| formula | space group | theory | magnetization M [μB/atom] |
|---|---|---|---|
| LuIrGe | P-62m | r²SCAN | 0.00 |
| Cs2Tl3I5Br2 | Pmmm | r2SCAN+rVV10 | 0.00 |